Simulation summary

According to hybrid DFT (HSE06), NaCu₃TiS₄ (space group P4̄3m, cubic) has a calculated band gap of 2.76 eV.
According to MS-B86bl, TaW2Mo3 (space group P4/mmm) has a calculated band gap of 0.00 eV.
According to hybrid DFT (HSE06), tetragonal barium peroxide (space group I4/mmm, tetragonal) (-1.5% uniaxial strain along [110]) has a calculated band gap of 3.81 eV.
According to AK13, MgZnSeS (space group Pna2₁, orthorhombic) has a calculated band gap of 4.32 eV.